{"formula": "orthorhombic Li2MgCl4", "sg": "No. 65", "xc": "TM", "volume per atom [Å3/atom]": 18.7}